| crystal | space group | system | functional | remark | result |
|---|---|---|---|---|---|
| alpha-quartz germania | - | Zr_Ge, Δμi = 0 for all elements, relative to the elemental phases | rev-vdW-DF2 with HSE06 band edges | not checked against measurements | formation energy for EF in the middle of the band gap -4.60 eV; favored charge state for the Fermi level at the gap center 0.00 e |
| 2H-tungsten diselenide | - | Mn_W, Δμi = 0 for all elements, relative to the elemental phases | r2SCAN+rVV10 with HSE06 band edges | not checked against measurements | formation energy for EF in the middle of the band gap 1.37 eV; favored charge state for the Fermi level at the gap center 0.00 e |
| monoclinic zirconium dioxide | - | Li_Zr, Δμi = 0 for all elements, relative to the elemental phases | r2SCAN with HSE06 band edges | an unsure finite-size correction; not checked against measurements | formation energy for EF in the middle of the band gap 7.54 eV; favored charge state for the Fermi level at the gap center -3 e |
| bixbyite indium(III) oxide | Ia3̄, No. 206 | Clᵢ, Δμi = 0 for all elements, relative to the elemental phases | rev-vdW-DF2 with HSE06 band edges | a lower state may be missing; not checked against measurements | formation energy for EF in the middle of the band gap 3.16 eV; favored charge state for the Fermi level at the gap center 1 e |
| cubic boron nitride | - | Liᵢ, Δμi = 0 for all elements, relative to the elemental phases | DFT-HSE06 | a lower state may be missing; not checked against measurements | formation energy for EF in the middle of the band gap 4.53 eV; favored charge state for the Fermi level at the gap center 1 e; formation energy in the +1 charge state with the Fermi level at the valence band maximum 1.64 eV |
| sinoite (disilicon dinitride oxide) | - | As_O, Δμi = 0 for all elements, relative to the elemental phases | DFT-HSE06 | not checked against measurements | formation energy for EF in the middle of the band gap 7.20 eV; favored charge state for the Fermi level at the gap center -1 e; formation energy in the +3 charge state with the Fermi level at the valence band maximum 4.59 eV; formation energy in the +2 charge state with the Fermi level at the valence band maximum 5.14 eV; formation energy in the +1 charge state with the Fermi level at the valence band maximum 5.92 eV; formation energy in the 0 charge state with the Fermi level at the valence band maximum 7.32 eV |
| B4C | Cm | Sb on C's site, on the 2a site with 6 B neighbours at a mean 1.74 Å, with the pure elements as reservoirs | DFT-HSE06 | not checked against measurements | formation energy for EF in the middle of the band gap 6.28 eV; favored charge state for the Fermi level at the gap center 1 e; formation energy in the +1 charge state with the Fermi level at the valence band maximum 4.38 eV; formation energy in the -1 charge state with the Fermi level at the valence band maximum 10.17 eV |
| 2H-WS2 | P63/mmc | B on W's site, with the pure elements as reservoirs | DFT-HSE06 | a hybrid suits this metal reservoir poorly; not checked against measurements | formation energy for EF in the middle of the band gap 5.20 eV; favored charge state for the Fermi level at the gap center -1 e; formation energy in the 0 charge state with the Fermi level at the valence band maximum 5.65 eV; formation energy in the -1 charge state with the Fermi level at the valence band maximum 5.99 eV; formation energy in the -2 charge state with the Fermi level at the valence band maximum 7.12 eV |
| zinc-blende GeSi | - | Ta_Ge, Δμi = 0 for all elements, relative to the elemental phases | r2SCAN with HSE06 band edges | not checked against measurements | formation energy for EF in the middle of the band gap 3.31 eV; favored charge state for the Fermi level at the gap center 0.00 e |
| wurtzite beryllium oxide | - | Li_Be, Δμi = 0 for all elements, relative to the elemental phases | rev-vdW-DF2 with HSE06 band edges | not checked against measurements | formation energy for EF in the middle of the band gap 1.21 eV; favored charge state for the Fermi level at the gap center -1 e |
| GaAl₇N₈ | Cm, No. 8 | Hᵢ, ordered alloy, elemental reference states for all atomic chemical potentials | rev-vdW-DF2 with HSE06 band edges | a lower state may be missing; not checked against measurements | formation energy for EF in the middle of the band gap 1.73 eV; favored charge state for the Fermi level at the gap center 1 e |
| wurtzite ZnO | P63mc | interstitial Cu, with the pure elements as reservoirs | DFT-HSE06 | a lower state may be missing; not checked against measurements | formation energy for EF in the middle of the band gap 1.92 eV; favored charge state for the Fermi level at the gap center 1 e; formation energy in the +2 charge state with the Fermi level at the valence band maximum 0.07 eV; formation energy in the +1 charge state with the Fermi level at the valence band maximum 0.64 eV |
| zinc-blende cadmium sulphide | - | Siᵢ, Δμi = 0 for all elements, relative to the elemental phases | r2SCAN with HSE06 band edges | a lower state may be missing; the guest may have taken a host atom's site; not checked against measurements | formation energy for EF in the middle of the band gap 2.12 eV; favored charge state for the Fermi level at the gap center 2 e |
| ferroelectric orthorhombic hafnia | - | P_Hf, Δμi = 0 for all elements, relative to the elemental phases | r2SCAN with HSE06 band edges | not checked against measurements | formation energy for EF in the middle of the band gap 7.31 eV; favored charge state for the Fermi level at the gap center 1 e |
| rhombohedral aluminium fluoride | - | C_F, Δμi = 0 for all elements, relative to the elemental phases | DFT-HSE06 | not checked against measurements | formation energy for EF in the middle of the band gap 11.18 eV; favored charge state for the Fermi level at the gap center 0.00 e; formation energy in the +3 charge state with the Fermi level at the valence band maximum -0.96 eV; formation energy in the +2 charge state with the Fermi level at the valence band maximum 2.38 eV; formation energy in the +1 charge state with the Fermi level at the valence band maximum 6.16 eV; formation energy in the 0 charge state with the Fermi level at the valence band maximum 11.18 eV |
| anatase TiO2 | I41/amd | Rh on Ti's site, with the pure elements as reservoirs | rev-vdW-DF2 with HSE06 band edges | not checked against measurements | formation energy for EF in the middle of the band gap 8.35 eV; favored charge state for the Fermi level at the gap center 0.00 e |